## HoNiO3 [Pnma]
r²SCAN results
modulus of rigidity: 92 GPa
Young's modulus: 239 GPa

## Ni$_{13}$Fe$_{3}$ [P-6m2]
r²SCAN results
lowest zone-center optical phonon frequency: 107 cm⁻¹
maximum zone-center phonon frequency without the nonanalytic correction: 306 cm⁻¹

## Zn$_{2}$AsI [I-42d]
r²SCAN results
r2SCAN phonon thermal conductivity in the a direction at room temperature from Boltzmann transport theory: 0.82 W/(m K)
r2SCAN lattice thermal conductivity κ$_{L}$ in the b direction at room temperature from the phonon Boltzmann equation: 0.82 W/(m K)
κ$_{L}$,c(300 K) from DFT (r2SCAN) + phonon BTE: 0.97 W/(m K)
phonon mean free path at 50% cumulative lattice thermal conductivity at room temperature (BTE, r2SCAN): 9.5 nm
direction-averaged phonon thermal conductivity of the isotopically pure crystal at room temperature from the Boltzmann transport equation with r2SCAN: 0.88 W/(m K)
Γ$_{4ph}$/Γ$_{total}$ of heat-carrying phonons at room temperature (r2SCAN, BTE): 24.1 %

## La$_{10}$C$_{4}$I$_{15}$ [P-1]
r²SCAN+rVV10 results
ρ: 5.38 g/cm3
formation energy ΔE$_{cp}$ relative to the most competing phases: -4 meV per atom
cohesive energy of the solid: 4.76 eV atom⁻¹
DOS(E$_{F}$): 0.19 per eV per atom

## HfCuKS$_{3}$ [Cmcm]
HSE06, with r²SCAN's spin-orbit correction results
calculated photodiode E$_{g}$: 1.62 eV

## Ba2NdAlO5 [P21]
r²SCAN results
ΔE$_{f}$: -3.25 eV atom⁻¹

## ordered Sc$_{0.25}$Al$_{0.75}$N [Cm]
r²SCAN results
bulk elastic modulus: 187 GPa

## ordered Ga$_{0.5}$Al$_{0.5}$Sb [R3m]
Boltzmann equation in r²SCAN results
off-diagonal share of the lattice thermal conductivity at room temperature from r2SCAN Boltzmann transport: 0.12 %
r2SCAN Boltzmann-transport lattice thermal conductivity anisotropy (highest/lowest direction) at room temperature: 1.09
r2SCAN BTE phonon thermal conductivity κ$_{ph}$ in the direction of poorest heat conduction at room temperature: 38.54 W/(m K)
mean relative spectral width of the phonon modes at room temperature from Boltzmann transport theory at the r²SCAN level: 0.38 %
κ$_{l}$,avg at room temperature (r²SCAN): 40.8 W/(m K)

## TaNbW [Fmm2]
r²SCAN results
mean atomic volume: 17.2 Å^3/atom

## Be$_{3}$Ti$_{5}$(001) slab [P4/mmm]
r²SCAN results
surface formation energy: 2.35 J/m^2

## Mn3O2F4 [P42/mnm]
r²SCAN+U results
mean atomic volume: 11.8 Å^3/atom

## Gd$_{5}$S$_{7}$ [C2/m]
r²SCAN+rVV10, with independent particles results
film extinction coefficient at 193 nm: 1.76
n (film, λ = 193 nm): 2.31

## thortveitite-type Sc$_{2}$Si$_{2}$O$_{7}$
HSE06 with independent particles results
Abbe number from the HSE06 band structure: 57.3
ε$_{∞}$ (HSE06-IPA): 3.01
absorption coefficient α at λ = 248 nm from the HSE06 band structure: 0 per μm

## HfCa$_{2}$O$_{4}$(110) slab [C2/m]
r²SCAN results
remark: perhaps lowered by a distortion
surface formation energy: 0.81 J/m^2

## In$_{2}$Mg$_{2}$S$_{5}$ [P-3m1]
MPB, on r²SCAN+rVV10 with the gap of HSE06 results
minimum pitch between two waveguides at 1550 nm: 1736 nm

## Ga$_{4}$MnCdS$_{8}$ [P-4], temperature: 300, mass of: Cd, mass: 65.4
Boltzmann equation in r²SCAN+rVV10, with Cd's mass set to 65.4 results
average frequency-normalised phonon broadening at room temperature from Boltzmann transport in r2SCAN with a modified mass for one element: 1.00 %
off-diagonal share of the phonon thermal conductivity at room temperature from r2SCAN Boltzmann transport with one atomic species assigned a different mass: 1.00 %
four-phonon contribution to the total scattering rate of heat-carrying phonons at room temperature with one element's mass modified (BTE, r2SCAN): 10.0 %
phonon MFP at 50% κ$_{L}$ accumulation at room temperature from the r2SCAN BTE with the atomic mass of one element modified: 118.0 nm